Calculated properties

At the DD-PBE0 level, O at an interstitial site in amorphous InGaZnO4 formed by cooling at 270 K/ps (site whose relaxed q = 0 state is a peroxy group, bonds in Å: first O to Ga 1.95 and Zn 2.02, second O to Zn 1.95 and In 2.15) (remark: a learned potential made the glass; not checked against measurements, and a related check on crystals missed; a single hole may be bound too weakly; one site in one model) shows an effective Hubbard correlation energy U of the defect of -0.75 eV.
At the HISS level, a hole-induced peroxide defect (self-trapped holes, net charge +2) in amorphous In-Ga-Zn oxide of atomic ratio In:Ga:Zn = 4:1:1 (residing within a few Å of an O atom with states at the top of the valence band, original first shell: 2 Zn at 1.91 and 1.91 Å, 1 In at 2.12 Å) (remark: a learned potential made the glass; not checked against measurements, and a related check on crystals missed; a single hole may be bound too weakly; one site in one model) shows an effective Hubbard correlation energy U of the defect of -0.79 eV.